Simulation summary

r2SCAN-D4//PBE0-D3(BJ) predicts that the gas-phase reaction InH2I → InHI + H (remark: not checked against measurements) has a bond dissociation enthalpy at 298 K of 272.1 kJ/mol.